DFT results

TaW7 in P4/mmm by DFT-r2SCAN -> mean atomic volume 16 Å3/atom
silver tantalum vanadium oxide (AgTa₃V₂O₁₃) in Cm by r²SCAN+rVV10 -> E_f -2.7 eV/atom
CaB₃N in P4/mbm, (201) surface plane by DFT-r2SCAN -> E_vac − EF 3.6 eV
alpha-ferric phosphate in P3₁21 by DFT-HSE06 -> total magnetic moment per atom 0.0 μB per atom